diffusion of the Ni self-interstitial along the Σ5 (310)[001] symmetric tilt grain boundary in fluorite NiSi2 | RPBE (remark: not checked against measurements; the defect's lowest form includes an antisite, and might come apart) | point-defect segregation energy from bulk NiSi2 (negative if exothermic): -1.54 eV